With PBEsol ΔSCF on r²SCAN+rVV10 geometries, we obtain for a Mo atom (in a molecule with no bond to the surface; bonded to 6 C) of intact adsorbed Mo(CO)6 on amorphous HfO2 with 6.7 OH per nm² (coverage 0.84 per nm²) (remark: not checked against measurements; one small patch, and a learned potential made the glass; less sure for a transition metal in a compound) a Mo 3d5/2 chemical shift relative to Mo bonded to 6 C in gas-phase hexacarbonylmolybdenum(0) of -0.93 eV.
Calculations on the recoil ejection of I from the surface of Si(100)-(2×1), with one H on each dimer atom, then modified (H replaced by I: 5.1 per nm²) (kick along the outward normal to the I atom, which has 1 I-Si bond to the surface and is outermost, 1.18 nm² cell at 0 K, one trajectory after a recoil of 4.136 eV) with r²SCAN molecular dynamics yield an instantaneous restoring force experienced by I at time 22.79 fs of 1.94 eV/Å, an instantaneous restoring force experienced by I at time 44.79 fs of 1.98 eV/Å, an instantaneous restoring force experienced by I at time 73.39 fs of 1.78 eV/Å, an instantaneous restoring force experienced by I at time 112.99 fs of 1.19 eV/Å and an instantaneous restoring force experienced by I at time 165.79 fs of 0.28 eV/Å.
With r²SCAN+rVV10, we obtain for the reaction O-H* + Al(OMe)3 → O-Al(OMe)2* + MeOH (first ligand exchange) on SiO2(101) (α-cristobalite, 4.9 single silanols/nm²) (computational cell spanning 1.63 nm^2) a change in zero-point energy from the adsorbed initial state to the transition state of -0.12 eV, a change in zero-point energy from the separated reactants to the transition state of -0.09 eV, a ΔZPE of adsorption prior to reaction of 0.03 eV and a change in zero-point energy from isolated reactants to isolated products of 0.00 eV.
Calculations on F on O's site next to Zn on Ga's site in β-Ga2O3 in C2/m (charge +1, spin 1/2, on the Ga site with 4 O at a mean 1.84 Å and the O site with 3 Ga at a mean 1.91 Å, about C1 symmetry, nucleus: F with 1 Zn at 2.02 Å and 2 Ga at 2.07 to 2.10 Å, part of the defect, 3.1 Å from the atom with the most spin) with DD-PBE0 on HSE06 geometries yield a ¹⁹F isotropic hfc constant of -3.91 MHz, an anisotropic ¹⁹F hyperfine constant b (A∥ = a + 2b) of 3.44 MHz and an atomic spin population (Voronoi partitioning) of 0.000 electrons.
With PBEsol on HSE06 geometries, we obtain for interstitial Co in alpha-Al2O3 in R-3c (charge +2, spin 3/2, about Ci symmetry, nucleus: Co with 6 O at 1.98 to 1.99 Å and 2 Al at 2.25 Å, part of the defect and with the most spin) (remark: transition-metal guests' couplings missed their lab check; the orbital term is left out, and may be large) an isotropic hyperfine coupling constant of ⁵⁹Co of -135 MHz and an axial hyperfine interaction constant b for Co-59 (A∥ = a + 2b) of -45.1 MHz.
With harmonic transition-state theory on rev-vdW-DF2, we obtain for the reaction IrCp(CO)2* → Ir(CO)2* + (Cp)* on Ir(111) precovered with 3.7 NH per nm² (periodic surface cell of 1.61 square nanometres) (remark: this method missed its lab check on clean surfaces' barriers; the layer has a lower arrangement that the search missed; the search may have missed a lower arrangement of the layer; may be too fast, as any rise to the separated fragments isn't counted) a log10 of the probability of reaction per impinging gas molecule at 300 °C, provided the layer does not block it of 0.0.
Calculations on indium arsenide in F-43m, cubic (pulled along [111] under a steady isostatic pressure of 8 GPa, otherwise free to deform, stress and strain zeroed after pressurization) with DFT (r2SCAN) yield a bond distance r_In–As (bond with the largest elongation, ε_tensile = 0%) of 2.552 Å, a bond distance r_In–As (bond with the largest elongation, ε_tensile = 1%) of 2.559 Å, a bond distance r_In–As (bond with the largest elongation, ε_tensile = 2.5%) of 2.571 Å, a bond distance r_In–As (bond with the largest elongation, ε_tensile = 5%) of 2.595 Å, a bond distance r_In–As (bond with the largest elongation, ε_tensile = 7.5%) of 2.624 Å and a bond distance r_In–As (bond with the largest elongation, ε_tensile = 10%) of 2.658 Å.
With hybrid DFT (HSE06), we obtain for vanadium at the silicon position in β-silicon nitride (charge 0, spin 1/2, about Cs symmetry, nucleus: N with 2 Si at 1.71 to 1.72 Å and 1 V at 1.84 Å, 1.84 Å from the atom with the most spin, mean of 3 alike) a smallest-magnitude principal value of the ¹⁴N hyperfine tensor of -4.20 MHz, an intermediate-magnitude principal value of the ¹⁴N hyperfine tensor of -6.16 MHz, a largest-magnitude principal value of the ¹⁴N hyperfine tensor of -9.16 MHz and a core-polarization contribution to the ¹⁴N isotropic hyperfine coupling constant of 1.46 MHz.